- rhombohedral Zr₆AlO (space group No. 148), (112̄0) slab, 4.2 Å film: HISS computed band gap 0.00 eV
- monoclinic Ta₇NbN₆ (space group No. 12): hybrid DFT (HSE06) computed band gap 0.00 eV
- Mn2Ag2AlS6 (space group C2/m), (010) surface, 10.1 Å film: hybrid DFT (HSE06) (remark: doubtful) computed band gap 0.58 eV
- tetragonal SrYGa₄ (space group No. 119), (100) slab, 8.4 Å film: hybrid DFT (HSE06) computed band gap 0.00 eV
- CaAuAgIn (space group F-43m), (110) surface, 4.9 Å film: DFT (r2SCAN) computed band gap 0.00 eV
- FeCo6Ga5 (space group Cmmm), (010) surface, 6.0 Å film: hybrid DFT (HSE06) computed band gap 0.00 eV
- rhombohedral Pd₃Au₃Ag₃InSn₅ (space group No. 146): hybrid DFT (HSE06) computed band gap 0.00 eV
- tetragonal ZrCu₂Si₂ (space group No. 139), (100) slab, 11.2 Å film: DFT-PBEsol computed band gap 0.00 eV
- tetragonal ZrW₄Mo₅ (space group No. 123): hybrid DFT (HSE06) computed band gap 0.00 eV
- monoclinic FePd₂Pt₂ (space group No. 8): HSE12 computed band gap 0.00 eV
- cubic RuCoGa₂ (space group No. 225), (110) slab, 4.1 Å film: hybrid DFT (HSE06) computed band gap 0.00 eV
- trigonal SrMn₂F₆ (space group No. 162), (101̄1) slab, 7.0 Å film: hybrid DFT (HSE06) computed band gap 4.50 eV